When tetragonal Pb4SbBiO [I4mm] is calculated with HSE06 hybrid DFT, the DOS near E_F (about ±0.2 eV) is 0.153 states/eV per atom.

When trigonal germanium ditelluride [P-3m1] (on the lattice of PtTe2) is calculated with WC, the DOS near E_F (about ±0.2 eV) is 0.491 states/eV per atom and the mean Fermi velocity ⟨v_F⟩ is 11.79 10⁵ m/s.

We ran HSE03+SOC on monoclinic Al2CuPtAg2 [C2] (on the lattice of Ir2PtCuAl2) and found that its DOS near E_F (about ±0.2 eV) is 0.202 states/eV per atom.

When tetragonal NiPdGe [P4/nmm] is calculated with SCAN, the DOS near E_F (about ±0.2 eV) is 0.158 states/eV per atom.

We ran WC on tetragonal YLa2Al [I-4m2] (remark: doubtful: the average over energy may be far from the value at the Fermi level itself, and can even change the other way) and found that its DOS near E_F (about ±0.2 eV) is 1.431 states/eV per atom.

When cubic NbSnBa2O6 [Fm-3m] (on the lattice of Ba2SnBiO6) is calculated with r2SCAN meta-GGA, the DOS near E_F (about ±0.2 eV) is 0.177 states/eV per atom.

When monoclinic RuCo2VTa2 [C2/m] is calculated with rVV10, the DOS near E_F (about ±0.2 eV) is 1.064 states/eV per atom.

We ran DFT (PBEsol) on rhombohedral Ag4BaSb2 [R-3m] (on the lattice of SrAg4Sb2) and found that its DOS near E_F (about ±0.2 eV) is 0.175 states/eV per atom.